Simulation summary

According to PBEsol, the band of the bend of CH bonded to two C and Hf (the 5th highest in wavenumber of 6 such; 2 modes per cell) at the reacting site before the step O-Hf(C5H5)(NMe2)(OH)* + H2O → O-Hf(C5H5)(OH)2* + HNMe2 (earlier: HfCp(NMe2)3 binds at O-H and loses NMe2 as HNMe2, then H2O replaces the grafted group's NMe2 with OH, releasing HNMe2) on low-cristobalite SiO2(101) (single-silanol coverage: 4.9 nm⁻²) (1.6 nm² cell) (remark: such values missed their lab check in r2SCAN+rVV10) has a harmonic vibrational frequency (intensity-weighted average) of 889 cm-1.
According to r²SCAN+rVV10, the band of the N-C stretch of CH3 bonded to N (mixed with the N-C stretch of CH2 bonded to C and N; the higher in wavenumber of 2 such; 3 modes per cell) at the reacting site after the step O-H* + Hf(NEtMe)4 → O-Hf(NEtMe)3* + HNEtMe on (OH + H)/Ge(100)-(2×1) with one pair on every dimer and all pairs oriented alike along the row (1.3 nm² cell) (remark: the product may have lower forms) has a harmonic vibrational frequency (intensity-weighted average) of 1150 cm-1.
At the PBEsol level, the band of the bend of OH bonded to Ga (one mode per cell) at the reacting site after the step O-SnMe3* + H2O → O-SnMe2(OH)* + CH4 (earlier: SnMe4 binds at O-H and loses Me as CH4) on amorphous InGaZnO4 surface model (OH coverage = 6.9 nm⁻²) (1.2 nm² cell) (remark: such values missed their lab check in r2SCAN+rVV10; one small patch, and a learned potential made the glass; another conformer than in r2SCAN+rVV10; the product may have lower forms) shows a harm. freq. of 1058 cm-1.
According to rev-vdW-DF2, the band of the symmetric Ru-Al stretch of Al bonded to eight Al and Ru (mixed with the motion of the slab's own bonds; one mode per cell) at the reacting site after the step RuCp2 → Ru(C5H5)* + C5H5* on clean Al(111) (1.1 nm² cell) (remark: such values missed their lab check in r2SCAN+rVV10; the product may have lower forms; less sure, as it couples to atoms that were held) has a harm. freq. of 396 cm-1.
According to r²SCAN+rVV10, the band of the bend of SiH bonded to Ge and two Si (2 modes per cell) at the reacting site after the step SiH3Cl(g) → SiH2Cl* + H* (at the two atoms of one dimer (bare Si and bare Ge)) on clean Si(001)-(2×1) surface (2.4 nm² cell) (remark: the product may have lower forms) has a harmonic vibrational frequency (intensity-weighted average) of 607 cm-1 and a harmonic freq. (deuterated, H → D) of 450 cm-1.
At the HSE06 at r²SCAN's lattice level, O_i in zincblende gallium monoarsenide in #216 (charge -2, Td symmetry, local vibrational mode: the only one, 3-fold degenerate) shows an ω_harm (64-site cell, 1 k-point) of 406 cm-1.
According to r²SCAN, B_Al-V_N in wurtzite aluminium nitride (charge +2, Cs symmetry, local vibrational mode: the 2nd highest of 2) has a harm. freq. of 952 cm-1 and an ω_harm (defect B: ¹¹B → ¹⁰B) of 980 cm-1.
According to r²SCAN+rVV10, the band of the antisymmetric deformation of CH3 bonded to three Mo (the higher in wavenumber of 2 such; one mode per cell) at the reacting site after the step OMe* → O* + CH3* (earlier: OMe is adsorbed alone) on bare Mo(110) (1.1 nm² cell) (remark: such values missed their lab check in r2SCAN+rVV10; the product may have lower forms) has a harm. freq. of 1399 cm-1 and a harmonic freq. (deuterated, H → D) of 1011 cm-1.
At the r²SCAN level, Al on Ga's site next to B on Ga's site in wurtzite GaN in P63mc (charge +1, Cs symmetry, local vibrational mode: the 5th highest of 10 found about its light atoms, in a phonon gap) (remark: its lab check passed, but had no case like this; further local modes may be missing) shows a harm. freq. of 421 cm-1, an ω_harm (defect B: ¹¹B → ¹⁰B) of 421 cm-1 and a harmonic LVM frequency for ¹⁵N instead of ¹⁴N at one nitrogen located 1.88 Å from the defect aluminum of 416 cm-1.
According to rev-vdW-DF2, the band of the bend of OH bonded to three La (the highest in wavenumber of 3 such; one mode per cell) at the reacting site after the step O-HfCl3* + H2O → O-HfCl2(OH)* + HCl (earlier: HfCl4 binds at O-H and loses Cl as HCl) on hydroxylated hexagonal La2O3(0001) surface with 10.0 OH/nm² (1.2 nm² cell) (remark: such values missed their lab check in r2SCAN+rVV10; one of several forms of this termination; the product may have lower forms) has a harm. freq. of 706 cm-1.
At the PBEsol level, the band of the antisymmetric B-H stretch of BH2 bonded to two Si (one mode per cell) at the reacting site after the step B2H6(g) → BH3* + BH3(g) (at the two atoms of one dimer (bare Si and bare Si)) on H/Si0.25Ge0.75(001)-(2×1) (covered except at the reacting site) (2.5 nm² cell) (remark: the product may have lower forms) shows a harm. freq. of 2542 cm-1.
At the r²SCAN level, O_Se-P_Se in 2H-tungsten(IV) selenide (2H polytype, at the measured lattice, charge 0, C1 symmetry, local vibrational mode: the 4th highest of 7, mainly a stretch of W-P) shows a harm. freq. of 365 cm-1.
According to r²SCAN+rVV10, the band of the O-H stretch of OH bonded to three Rh (one mode per cell) at the reacting site after the step H2O → OH* + H* (H2O dissociates at a bond to H) on clean Rh(111) (1.0 nm² cell) (remark: such values missed their lab check in r2SCAN+rVV10; the product may have lower forms) has a harm. freq. of 3749 cm-1, an anharmonic wavenumber estimated from a Morse potential of 3548 cm-1 and a harmonic freq. (deuterated, H → D) of 2731 cm-1.
According to r²SCAN+rVV10, the band of the scissor of CH2 bonded to C and three Ru (2 modes per cell) at the reacting site after the step ZnEt* → Zn* + Et* (earlier: ZnEt2 dissociates at its bond to Et) on clean Ru(0001) (1.0 nm² cell) (remark: such values missed their lab check in r2SCAN+rVV10; the product may have lower forms) has a harmonic vibrational frequency (intensity-weighted average) of 1196 cm-1 and a harmonic freq. (deuterated, H → D) of 837 cm-1.
According to r²SCAN, C_O-Zn_Al in alpha-aluminum(III) oxide (charge +2, C1 symmetry, local vibrational mode: the 2nd highest of 2, an asymmetric O-C-O stretch) (remark: its lab check passed, but had no case like this) has a harm. freq. of 934 cm-1 and an ω_harm (¹²C → ¹³C at the defect's C) of 916 cm-1.
At the r²SCAN+rVV10 level, the band of the rock of CH3 bonded to Si (mixed with the antisymmetric Si-C stretch of CH3 bonded to Si; the 3rd highest in wavenumber of 3 such; one mode per cell) at the reacting site after the step SiMe3(NMe2) → SiMe3* + NMe2* on bare (100) facet of MgO (1.4 nm² cell) (remark: such values missed their lab check in r2SCAN+rVV10; the product may have lower forms) shows a harm. freq. of 692 cm-1.
At the RPBE at r²SCAN's lattice level, Al_Hf-Si_Hf in orthorhombic HfO2 (hafnium(IV) oxide) in #29 (charge -1, C1 symmetry, local vibrational mode: the 3rd highest of 3) (remark: its lab check passed, but had no case like this; may lie within the host's longitudinal optical band) shows a harm. freq. of 806 cm-1.
At the PBEsol at r²SCAN's lattice level, N_O-P_Ge in hexagonal germanium(IV) oxide (charge 0, C1 symmetry, local vibrational mode: the highest of 7, shared by the defect's P and N) (remark: its lab check passed, but had no case like this) shows a harm. freq. of 1223 cm-1.
At the PBEsol level, the band of the antisymmetric C-H stretch of CH3 bonded to Si (4 modes per cell) at the reacting site after the step SiMe3(NMe2) → SiMe3* + NMe2* on bare beta-Ga2O3 (010) (1.4 nm² cell) (remark: such values missed their lab check in r2SCAN+rVV10; the product may have lower forms) shows a harmonic vibrational frequency (intensity-weighted average) of 3024 cm-1.
At the rev-vdW-DF2 level, the band of the symmetric N-H stretch of weakly hydrogen-bonded NH2 bonded to Hf and Si (the higher in wavenumber of 2 such; one mode per cell) at the reacting site before the step N-HfCl(NH2)2* + NH3 → N-Hf(NH2)3* + HCl (earlier: HfCl4 binds at N-H and loses Cl as HCl, then NH3 replaces the grafted group's Cl with NH2, releasing HCl (twice)) on (0001)-oriented β-Si3N4 with 6.0 NH2 and 6.0 NH surface species per nm² (1.5 nm² cell) (remark: such values missed their lab check in r2SCAN+rVV10) shows a harm. freq. of 3393 cm-1.
At the rev-vdW-DF2 level, the band of the Mo-O stretch of O bonded to Mo (one mode per cell) at the reacting site after the step MoO2Cl* → MoO2* + Cl* (earlier: MoO2Cl2 dissociates at its bond to Cl) on bare (101) facet of anatase-phase TiO2 (1.2 nm² cell) (remark: such values missed their lab check in r2SCAN+rVV10; the product may have lower forms) shows a harm. freq. of 1001 cm-1.
At the r²SCAN level, N_O-Sn_In in c-diindium trioxide (charge +1, C1 symmetry, local vibrational mode: the only one) (remark: its lab check passed, but had no case like this; may lie within the host's longitudinal optical band) shows a harm. freq. of 654 cm-1, a harmonic vibrational frequency with the defect's ¹⁴N replaced by ¹⁵N of 643 cm-1 and a vibrational frequency in the harmonic approximation with one nearby O labelled as ¹⁸O rather than ¹⁶O of 649 cm-1.
According to PBEsol, the band of the umbrella of CH3 bonded to N (mixed with the antisymmetric deformation of CH3 bonded to Si; 2 modes per cell) at the reacting site after the step SiMe3(NMe2) → SiMe3* + NMe2* on clean Cu(100) (1.0 nm² cell) (remark: such values missed their lab check in r2SCAN+rVV10; the product may have lower forms) has a harmonic vibrational frequency (intensity-weighted average) of 1350 cm-1.
According to PBEsol at r²SCAN's lattice, a vacancy of Cd next to interstitial H in zinc-blende CdTe in F-43m (charge -1, C3v symmetry, local vibrational mode: the 2nd highest of 2, a bend or wag of H across its bond to Te, 2-fold degenerate) has an ω_harm (64-site cell, 1 k-point) of 369 cm-1.